Computed values

Calculations on the reaction Ru(CH2CHCHCH2)(PhEt)* → Ru(PhEt)* + CH2CHCHCH2* on Ru(0001) (PhEt: ethylbenzene) with RPBE//rev-vdW-DF2 (remark: DFT didn't follow the whole path) yield an ETS − EIS, with the adsorbed reactant as initial state of 0.87 eV and an ETS relative to the gas-phase reactant of 0.46 eV.

With optB88-vdW//rev-vdW-DF2, we obtain for the reaction SiH2* → SiH* + H* on Mo(321) (remark: the same calculation in rev-vdW-DF2 missed its lab check; the saddle is mainly another motion than the bond's breaking) an ETS − EIS, with the adsorbed reactant as initial state of 0.20 eV.